{"formula": "TlTcH₂Cl₈", "sg": "C2/m", "xc": "r²SCAN+rVV10", "bulk modulus [GPa]": 13}
{"formula": "Ca2CuF6", "sg": "Cmce", "xc": "r2SCAN", "bulk modulus [GPa]": 86}
{"formula": "Mn2Fe2IrPtAl2", "sg": "P-4m2", "xc": "r2SCAN", "bulk modulus [GPa]": 161}
{"formula": "Ca₃BiP", "sg": "P4/mbm", "xc": "r²SCAN+rVV10", "bulk modulus [GPa]": 42}
{"formula": "Y₄SiSeS₂", "sg": "P2/m", "xc": "r2SCAN", "bulk modulus [GPa]": 83}
{"formula": "NaVO(PO₄)", "sg": "P2₁/c", "xc": "r²SCAN+U", "bulk modulus [GPa]": 100}
{"formula": "YMg₄Pt₂", "sg": "P4₂/mnm", "xc": "r2SCAN", "bulk modulus [GPa]": 72}
{"formula": "Mg₂RhIr", "sg": "Fm-3m", "xc": "r2SCAN", "bulk modulus [GPa]": 143}